| Crystal | Space group | Case | Functional | Average distance from each atom to its closest neighbor [Å] | Separation of the film's two opposite outermost atomic planes [Å] | Closest atom–atom distance [Å] |
|---|---|---|---|---|---|---|
| CoNiSi4 | P4/nmm | (100) surface, 5.7 Å film | GGA-PBE | 2.308 | 3.895 | 2.279 |
| ordered Zr1.5Ti0.5N | No. 38 | (010) facet, slab thickness = 3.8 Å | GGA-PBE | 2.151 | 2.859 | 2.098 |
| NiAs-type ZrTe | P63/mmc | (11-20) surface, 3.7 Å film | GGA-PBE | 2.942 | 2.888 | 2.942 |
| LiPbOI | C2/m | (010) surface, 8.1 Å film | GGA-PBE | 2.145 | 6.234 | 1.785 |